First-principles data

With HSE06@PBE, we obtain for SiGe (Pm) (+2% biaxial strain in the (001) plane) a calculated energy gap of 0.56 eV. When Si0.5Ge0.5 (alloy, amorphous) is measured, the optical gap is 1.45 eV (film, hydrogenated a-Si,Ge:H, about 50 at.% Ge, glow discharge, Tauc plot).
With WC, we obtain for a two-dimensional crystal of TiSeTe a calculated energy gap of 0.00 eV.
With HSE06@PBE, we obtain for Rb3Au3Sb2 (R-3m) (-2.25% uniaxial strain along [0001], other dimensions held) a calculated energy gap of 1.62 eV.
Calculations on monoclinic MgZnO2 (Pm, #6) (+1% (010) biaxial strain) with HSE06@PBE yield a calculated energy gap of 3.48 eV. Measurements on Mg0.5Zn0.5O (alloy) find a band gap of 4.5 eV (film, metastable solid solution).
Calculations on monoclinic Sn2SO5 (C2/m, #12) with HSE06@PBE yield a calculated energy gap of 3.35 eV.
With GGA-PBEsol, we obtain for orthorhombic Rb2Ni3S4 (Fmmm, #69) (under uniaxial strain of -0.75% in the [010] direction) a calculated energy gap of 0.69 eV.
Calculations on monoclinic Pd3Cd3P2 (Pm, #6) with GGA-PBEsol yield a calculated energy gap of 0.00 eV.
Calculations on monoclinic Mg2GeSiN4 (Pc, #7) (applied [100]–[010] shear of +1.5%) with HSEsol yield a calculated energy gap of 4.86 eV.
Calculations on a two-dimensional crystal of GeBi2Te4 (both in-plane lattice constants changed by +2%) with HSE06@PBE yield a calculated energy gap of 1.21 eV.
Calculations on orthorhombic NbMo (Cmmm, #65) (under 16 GPa pressure) with DFT-LDA yield a calculated energy gap of 0.00 eV.
With r2SCAN+rVV10, we obtain for tetragonal SnPbO2 (P4mm, #99) (-4.5% (001) biaxial strain, out-of-plane dimension fixed) a calculated energy gap of 0.00 eV.
Calculations on orthorhombic MnPtTe2 (Pmma, #51) (under uniaxial strain of +1% in the [100] direction) with GGA-PBE yield a calculated energy gap of 0.00 eV.